DFT results

Formula	Space group	Theory	Remark	Result	measured
KV₂O₄	Pmmn, No. 59	DFT-r2SCAN	the magnetic order is undecided	maximum atomic magnetic moment μ_max 1.21 μB; volume magnetization μ0M 0.37 T; abs(P(EF)) 100 %; ferromagnetic stabilization energy relative to the lowest competing magnetic order 0.0 meV per magnetic atom	-
lanthanum titanium trioxide	R3̄c, No. 167	DFT-r2SCAN	-	maximum atomic magnetic moment μ_max 0.62 μB; volume magnetization μ0M 0.19 T; abs(P(EF)) 100 %; ferromagnetic stabilization energy relative to the lowest competing magnetic order 5 meV per magnetic atom	LaTiO3 (Pnma): ordered moment 0.45 μB (for Ti, 10 K, G-type antiferromagnet, powder neutron diffraction); LaTiO3 (phase not stated): saturation moment per atom 0.0014 μB (polycrystal, 4.2 K, weak ferromagnet, approximate value)
RbFe₂F₇	Ima2, No. 46	r²SCAN+U	-	maximum atomic magnetic moment μ_max 4.03 μB; volume magnetization μ0M 0.00 T; ferromagnetic stabilization energy relative to the lowest competing magnetic order -111 meV per magnetic atom	-
Ba₂HfReO₆	P4/mmm, No. 123	DFT-r2SCAN	-	maximum atomic magnetic moment μ_max 1.21 μB; volume magnetization μ0M 0.00 T; ferromagnetic stabilization energy relative to the lowest competing magnetic order -421 meV per magnetic atom	-
Na₃FeOCl₄	P2₁/m, No. 11	r²SCAN+U	-	maximum atomic magnetic moment μ_max 3.81 μB; volume magnetization μ0M 0.00 T; ferromagnetic stabilization energy relative to the lowest competing magnetic order -114 meV per magnetic atom	-
CdNiTc2O6	R3	r²SCAN+U	-	maximum atomic magnetic moment μ_max 1.68 μB; volume magnetization μ0M 0.21 T; ferromagnetic stabilization energy relative to the lowest competing magnetic order -133 meV per magnetic atom	-
Cs₄Rb₃Ni₂F₁₁	I4mm, No. 107	r²SCAN+U	-	maximum atomic magnetic moment μ_max 1.74 μB; volume magnetization μ0M 0.00 T	-
Np₂Se₃S₂	P4₂/mcm, No. 132	DFT-r2SCAN	the magnetic order is undecided	maximum atomic magnetic moment μ_max 3.11 μB; volume magnetization μ0M 0.47 T; abs(P(EF)) 79 %; ferromagnetic stabilization energy relative to the lowest competing magnetic order 0.0 meV per magnetic atom	-